Calculated properties

Crystal & Symmetry & Case & Method & Remark & Result \\
\hline
TiRu & Pm-3m, cubic & manganese diffusion via vacancies, on Ti's site, paired with a vacancy of Ti & r2SCAN meta-GGA & - & Bader charge of Mn (at the transition state) 0.63 e; magnetic moment of Mn (at the transition state) 3.81 μB; relaxation volume (at the transition state) -1.6 Å³; shortest Mn-Ru distance (at the transition state) 2.66 Å; shortest Mn-Ti distance (at the transition state) 3.00 Å \\
Mn_i in a-SiCN:H ([H] = 39 at.%) & - & charge 0, mean over cells' lowest sites & r2SCAN meta-GGA & the glass is a bond-switching model & Bader charge of Mn 1.14 e; net spin moment 5 μB \\